Computed values

| compound | space group | theory | remark | result |
|---|---|---|---|---|
| Li4Si2SeS5 | Cm | PET-OMAD-S (machine-learned potential) | - | Hill-averaged shear modulus G<sub>H</sub> 15.90 GPa; E<sub>VRH</sub> 41.58 GPa; frequency of the highest optical mode at Γ in the computed cell 580.5 cm^-1; formation energy referenced to the Cmc21 phases of Li<sub>2</sub>SiS<sub>3</sub> and Li<sub>2</sub>SiSe<sub>3</sub> 1.015 meV/atom; Poisson's ratio from the Hill-averaged bulk and shear moduli 0.307; longitudinal wave velocity of the polycrystalline aggregate 5.027 km s⁻¹ |
| Co1 Ir3 Pd2 Y8 | Pm | PET-OMat-S (machine-learned potential) | - | Hill-averaged shear modulus G<sub>H</sub> 30.61 GPa; E<sub>VRH</sub> 82.21 GPa; frequency of the highest optical mode at Γ in the computed cell 205.3 cm^-1; formation energy referenced to the R-3m phases of Y<sub>4</sub>Ir<sub>2</sub>Pd and Y<sub>4</sub>Co<sub>2</sub>Pd 0.429 meV/atom; Poisson's ratio from the Hill-averaged bulk and shear moduli 0.343; longitudinal wave velocity of the polycrystalline aggregate 3.973 km s⁻¹ |
| Y4TeSe2 | R-3m | PET-OMat-S (machine-learned potential) | - | Hill-averaged shear modulus G<sub>H</sub> 31.48 GPa; E<sub>VRH</sub> 80.69 GPa; elastic modulus C<sub>11</sub> 101.4 GPa; elastic modulus C<sub>12</sub> 27.02 GPa; elastic modulus C<sub>13</sub> 50.83 GPa; elastic modulus C<sub>33</sub> 96.40 GPa |
| Ga1 Rh2 Sn1 Ta8 | P422 | PET-OMAD-S (machine-learned potential) | - | Hill-averaged shear modulus G<sub>H</sub> 65.85 GPa; E<sub>VRH</sub> 178.0 GPa; frequency of the highest optical mode at Γ in the computed cell 315.9 cm^-1; Poisson's ratio from the Hill-averaged bulk and shear moduli 0.351; longitudinal wave velocity of the polycrystalline aggregate 4.402 km s⁻¹; v<sub>t</sub> (polycrystal) 2.108 km s⁻¹ |
| BaZnO<sub>2</sub> (barium zinc oxide) | P3<sub>1</sub>21 | PBEsol | - | Hill-averaged shear modulus G<sub>H</sub> 34.47 GPa; E<sub>VRH</sub> 92.07 GPa; elastic modulus C<sub>11</sub> 138.0 GPa; elastic modulus C<sub>12</sub> 76.79 GPa; elastic modulus C<sub>13</sub> 70.07 GPa; elastic modulus C<sub>33</sub> 130.6 GPa |
| Bi2 Ca2 S1 Sr2 | I4/mmm | PET-MAD-S 1.6 (machine-learned potential) | - | Hill-averaged shear modulus G<sub>H</sub> 26.63 GPa; E<sub>VRH</sub> 63.66 GPa; elastic modulus C<sub>11</sub> 87.65 GPa; elastic modulus C<sub>12</sub> 6.43 GPa; elastic modulus C<sub>13</sub> 10.48 GPa; elastic modulus C<sub>33</sub> 83.47 GPa |
| SnSi2Ge6C | Cm | PBEsol | - | Hill-averaged shear modulus G<sub>H</sub> 51.73 GPa; E<sub>VRH</sub> 127.2 GPa; frequency of the highest optical mode at Γ in the computed cell 606.0 cm^-1; formation energy referenced to the Cm phases of SnSi<sub>8</sub>C and SnGe<sub>8</sub>C 11.63 meV/atom; Poisson's ratio from the Hill-averaged bulk and shear moduli 0.230; empirical-model Hv 7.811 GPa |
| Bi2 Cs1 Cu1 S4 | Cmcm | PET-OMat-S (machine-learned potential) | - | Hill-averaged shear modulus G<sub>H</sub> 17.97 GPa; E<sub>VRH</sub> 47.08 GPa; Poisson's ratio from the Hill-averaged bulk and shear moduli 0.310 |
| ScMg2Cu2 | P-1 | PBEsol | doubtful: a reported test of magnetic order or of stability may not show what is said of it | Hill-averaged shear modulus G<sub>H</sub> 26.88 GPa; E<sub>VRH</sub> 71.31 GPa |
| Be3HgTe2S2 | Cmm2 | MACE-MPA-0 (machine-learned potential) | - | Hill-averaged shear modulus G<sub>H</sub> 29.09 GPa; E<sub>VRH</sub> 74.85 GPa; frequency of the highest optical mode at Γ in the computed cell 497.0 cm^-1; formation energy referenced to the P-43m phases of Be<sub>3</sub>HgTe<sub>4</sub> and Be<sub>3</sub>HgS<sub>4</sub> 74.36 meV/atom; Poisson's ratio from the Hill-averaged bulk and shear moduli 0.287; longitudinal wave velocity of the polycrystalline aggregate 4.281 km s⁻¹ |
| Al8 Ni3 Pt1 Ru4 | I4/mmm | SevenNet-l3i5 (machine-learned potential) | - | Hill-averaged shear modulus G<sub>H</sub> 55.50 GPa; E<sub>VRH</sub> 151.5 GPa; frequency of the highest optical mode at Γ in the computed cell 426.4 cm^-1; formation energy referenced to the P4/mmm phases of RuPtAl<sub>2</sub> and RuNiAl<sub>2</sub> -6.108 meV/atom; Poisson's ratio from the Hill-averaged bulk and shear moduli 0.365; longitudinal wave velocity of the polycrystalline aggregate 5.776 km s⁻¹ |
| ScInAl4N6 | Cm | PET-OMAD-S (machine-learned potential) | - | Hill-averaged shear modulus G<sub>H</sub> 79.50 GPa; E<sub>VRH</sub> 206.8 GPa; frequency of the highest optical mode at Γ in the computed cell 770.2 cm^-1; formation energy referenced to the Cm phases of ScAl<sub>2</sub>N<sub>3</sub> and InAl<sub>2</sub>N<sub>3</sub> 1.016 meV/atom; Poisson's ratio from the Hill-averaged bulk and shear moduli 0.301; longitudinal wave velocity of the polycrystalline aggregate 8.245 km s⁻¹ |